Simulation summary

Task: estimate the RPBE//rev-vdW-DF2 result for ring-C6 adsorbed on Rh(211) (ring-C6: a ring of bare carbon atoms) (remark: the same calculation in rev-vdW-DF2 missed its lab check).
Answer: formation energy relative to CH$_4$(g) and H$_2$(g) 12.27 eV

Task: estimate the RPBE//rev-vdW-DF2 result for AlHCl adsorbed on Ir(111) (remark: the same calculation in rev-vdW-DF2 missed its lab check; a bond is so stretched that an adsorbate may be little more than its pieces).
Answer: formation energy relative to Al(s) and HCl(g) -3.23 eV

Task: estimate the PBEsol result for a single vacancy in W (space group Im$\bar{3}$m) (remark: the same calculation in r2SCAN missed its lab check on diffusion in compounds, but not in pure metals).
Answer: energy of formation 3.42 eV

Q: What does HISS give for N on O's site in amorphous In-Ga-Zn oxide (In:Ga:Zn = 5:1:3) (at an O site originally bonded to In at 2.07 Å, Zn at 2.15 Å, In at 2.23 Å, In at 2.34 Å, Fermi level at the conduction band minimum, against ½N2 and ½O2) (remark: a learned potential made the glass; not checked against measurements, and a related check on crystals missed; a single hole may be bound too weakly; one site in one model; may include the glass's own relaxation)?
A: The ΔE$_f$ (charge 0) is 4.51 eV.

Q: What does r²SCAN give for one absorbed water molecule (undissociated or split into a hydroxyl pair) in an amorphous oxide with cation ratio In:Ga:Zn = 2:3:1 (at a site beside a void where it rests at charge 0 as a whole molecule, with O bonded to In at 2.26 Å, Fermi level at the conduction band minimum, against water vapour) (remark: a learned potential made the glass; not checked against measurements, and a related check on crystals missed; without dispersion; one site in one model)?
A: The ΔE$_f$ (charge 0) is -0.60 eV.

Task: estimate the HSE06 (relaxed in HSE06) result for one added water molecule (whole or as two hydroxyls) in amorphous InGaZnO4 of low density (5.53 g/cm³) (at a site beside a void where it rests at charge 0 as two hydroxyls, with O bonded to In at 2.11 Å, In at 2.16 Å, and O bonded to Ga at 1.89 Å, Zn at 2.02 Å, Fermi level at the conduction band minimum, against water vapour) (remark: a learned potential made the glass; not checked against measurements, and a related check on crystals missed; without dispersion; one site in one model).
Answer: ΔE$_f$ (charge 0) -1.34 eV

Task: estimate the RPBE//rev-vdW-DF2 result for CH$_3$C(CH$_2$)O on Ru(10$\bar{1}$5) (remark: the same calculation in rev-vdW-DF2 missed its lab check).
Answer: E$_f$ [CH$_4$(g)/H$_2$O(g)/H$_2$(g) reference] 2.55 eV

Task: estimate the HSE06 result for interstitial F in amorphous In-Ga-Zn-O with an In:Ga:Zn atomic ratio of 1:3:6 (fluoride site in the -1 state, F–cation distances 1.99 Å (Ga) and 2.18 Å (Zn), E$_F$ at the CB edge, ref. ½F$_2$) (remark: a learned potential made the glass; not checked against measurements; one site in one model).
Answer: ΔE$_f$ (charge -1) -3.53 eV

Task: estimate the rev-vdW-DF2 result for CHNH adsorbed on Mo(321) (remark: this method missed its lab check).
Answer: E$_f$ [CH$_4$(g)/NH$_3$(g)/H$_2$(g) reference] 0.04 eV

Task: estimate the HSE06 result for N occupying the oxygen site in amorphous 3:2:1 In-Ga-Zn oxide (O site originally coordinated by three In at 2.08, 2.13 and 2.27 Å, Fermi level at the CBM, relative to ½N$_2$ and ½O$_2$) (remark: a learned potential made the glass; not checked against measurements, and a related check on crystals missed; a single hole may be bound too weakly; one site in one model).
Answer: ΔE$_f$ (charge 0) 4.58 eV

Q: What does optB88-vdW//rev-vdW-DF2 give for Me-amd adsorbed on Al/Ni-terminated NiAl(110) precovered with 5.3 Al(CH3) per nm² (0.94 nm² cell, Me-amd: N,N'-dimethylacetamidinate) (remark: the same calculation in rev-vdW-DF2 missed its lab check on clean surfaces; an adsorbed state may be short-lived)?
A: The E$_f$ [CH$_4$(g)/NH$_3$(g)/H$_2$(g) reference] is 3.98 eV and the shift in adsorption energy vs. the clean surface (positive if weaker) is 1.00 eV.

Q: What does rev-vdW-DF2 give for CH$_3$C(N)NC(CH$_2$)CH$_2$ on Cu(111) (remark: this method missed its lab check)?
A: The E$_f$ [CH$_4$(g)/NH$_3$(g)/H$_2$(g) reference] is 6.54 eV.

Task: estimate the optB88-vdW//rev-vdW-DF2 result for Ir(CH2CHCH2) adsorbed on Al/Ir-terminated IrAl(110) (remark: the same calculation in rev-vdW-DF2 missed its lab check).
Answer: ΔE$_f$ (vs. Ir(s), CH$_4$(g), H$_2$(g)) 2.96 eV

Q: What does r2SCAN+rVV10//rev-vdW-DF2 give for EtCp adsorbed on Co(0001) (remark: the same calculation in rev-vdW-DF2 missed its lab check)?
A: The formation energy relative to CH$_4$(g) and H$_2$(g) is 6.15 eV.

Q: What does optB88-vdW//rev-vdW-DF2 give for Al(N(CH$_3$)$_2$)(C$_2$H$_5$) adsorbate on Al$_3$Sc(111) with mixed Al/Sc termination (remark: the same calculation in rev-vdW-DF2 missed its lab check)?
A: The formation energy ΔE$_f$ with respect to solid aluminum and gaseous CH$_4$, NH$_3$ and H$_2$ is 1.26 eV.

Q: What does r2SCAN+rVV10//rev-vdW-DF2 give for PH$_2$ on the Si-terminated (111) surface of NiSi$_2$ (remark: the same calculation in rev-vdW-DF2 missed its lab check)?
A: The formation energy relative to PH$_3$(g) and H$_2$(g) is -0.86 eV.

Task: estimate the RPBE//rev-vdW-DF2 result for CoH(PF$_3$)$_2$ on the Si-terminated (111) surface of CoSi$_2$ (remark: the same calculation in rev-vdW-DF2 missed its lab check).
Answer: formation energy ΔE$_f$ with respect to solid cobalt and gaseous HF, PH$_3$ and H$_2$ -3.40 eV

Q: What does HISS give for interstitial Cl in amorphous In-Ga-Zn oxide (In:Ga:Zn = 1:3:2) (at a site where it rests at charge -1 as a chloride ion, with Cl bonded to Zn at 2.37 Å, Ga at 2.60 Å, In at 2.89 Å, Fermi level at the conduction band minimum, against ½Cl2) (remark: a learned potential made the glass; not checked against measurements; one site in one model)?
A: The ΔE$_f$ (charge -1) is -1.78 eV.

Task: estimate the RPBE//rev-vdW-DF2 result for SiH2CH3 adsorbed on Si-terminated tetragonal WSi2(112) (remark: the same calculation in rev-vdW-DF2 missed its lab check; some starts fell apart, so it may be short-lived).
Answer: E$_f$ [CH$_4$(g)/SiH$_4$(g)/H$_2$(g) reference] -0.20 eV

Q: What does rev-vdW-DF2 give for SiN on tetragonal MoSi$_2$(112) with Si termination (remark: this method missed its lab check; the surface itself rearranges)?
A: The E$_f$ [NH$_3$(g)/SiH$_4$(g)/H$_2$(g) reference] is -0.34 eV.

Task: estimate the optB88-vdW//rev-vdW-DF2 result for Co(CH$_3$)Cl on Al/Co-terminated CoAl(110) (remark: the same calculation in rev-vdW-DF2 missed its lab check).
Answer: formation energy ΔE$_f$ with respect to solid cobalt and gaseous CH$_4$, HCl and H$_2$ 0.06 eV

Task: estimate the optB88-vdW//rev-vdW-DF2 result for PF$_2$ on Pt(111) (remark: the same calculation in rev-vdW-DF2 missed its lab check).
Answer: E$_f$ [HF(g)/PH$_3$(g)/H$_2$(g) reference] -2.94 eV

Q: What does HISS give for interstitial O near the interface of SiO2 on Si3N4 (1.9 Å into the amorphous SiO2 from interface 1, bonded to 2 Si at charge +2, bonded to 2 Si at charge -2, Fermi level at the VBM of amorphous Si3N4, against O2 molecules) (remark: one site in one model; not checked against measurements)?
A: The ΔE$_f$, charge state -1 is 2.92 eV.

Task: estimate the RPBE//rev-vdW-DF2 result for the adsorbed Ta(NH$_2$)(HF)F$_4$ species on the N-terminated (10$\bar{1}$1) facet of ε-phase TaN (remark: the same calculation in rev-vdW-DF2 missed its lab check; some starts fell apart, so it may be short-lived).
Answer: formation energy ΔE$_f$ with respect to solid tantalum and gaseous HF, NH$_3$ and H$_2$ -6.82 eV